reaction Ru(hfac)2(CO)2* → Ru(hfac)2(CO)* + CO* on Ru(0001), hfac: hexafluoroacetylacetonate
functional: rev-vdW-DF2
remark: this method missed its lab check
activation barrier from the adsorbed reactant: 0.33 eV
energy of the transition state relative to the gas-phase reactant: -3.02 eV

the reaction MoO(CH3)Cl2* → MoOCl2* + CH3* on Mo(110)
functional: optB88-vdW//rev-vdW-DF2
remark: the same calculation in rev-vdW-DF2 missed its lab check; a bond is so stretched that an adsorbate may be little more than its pieces; the barrier may be far too high, as the path may not begin at the reactant's lowest pose; further bonds break past the saddle
activation barrier from the adsorbed reactant: 0.37 eV